Q: What does r2SCAN+rVV10 give for a polar Pca2_1 HfO$_2$(111) slab between the N faces of two WN(0001) electrodes shorted together (6 cation planes thick, NiAs-type WN strained to fit the film, abrupt single-domain model, polarization counted from cubic fluorite, at the interface that the polarization points toward) (remark: not checked against measurements; the electrode is strained by up to 5.0%; an electrode reconstructed)?
A: The areal density of contacts from the film's Hf to the electrode's W is 22.3 per nm², the shortest length of contacts from the film's Hf to the electrode's W is 3.48 Å and the mean length of contacts from the film's Hf to the electrode's W is 3.77 Å.

Q: What does r2SCAN+rVV10 give for the short-circuited W(110)/Pca2_1-Hf$_{0.5}$Zr$_{0.5}$O$_2$(001)/W(110) heterostructure (8 cation planes thick, ordered alloy, bcc W strained to fit the film, abrupt single-domain model, polarization counted from cubic fluorite, with Ta in place of all the outermost cations and 1/2 O added for each outermost cation at its top interface, polarized toward the top interface, at the interface that the polarization points away from) (remark: not checked against measurements)?
A: The areal density of contacts from the film's Hf to the electrode's W is 15.1 per nm², the shortest length of contacts from the film's Hf to the electrode's W is 2.94 Å and the mean length of contacts from the film's Hf to the electrode's W is 3.51 Å.